First-principles data

The reaction H* + H* → H2(g) (recombinative desorption) at the two atoms of the upper terrace's last dimer (Si-H and Ge-H) on otherwise clean Si(001)-(2×1) with rebonded SB step edges (surface cell area 4.73 nm²) was studied in HSE06-D3(BJ)//r²SCAN+rVV10 (remark: not checked against measurements; a structure isn't fully relaxed; its electronic state is in doubt; the steps were kept buckled, though a level form with spins is lower in some methods), where its ΔE(ads. products), pre-desorption reaction energy equals 1.74 eV.
The etch step (*O)2SiF2 + H2O(g) + H2O(g) → (*O)SiF2(OH) + *OH + H2O(g) (H2O breaking the Si-O back bond, with a second H2O as the proton's relay) on hydroxylated (0001) surface of α-quartz SiO2 with 9.7 geminal Si-OH groups per nm² (1.44 nm² supercell) was studied in rev-vdW-DF2//r²SCAN+rVV10 (remark: not checked against measurements; a better way to the gas may need less), where its desorption energy E_des of the volatile product equals 0.58 eV.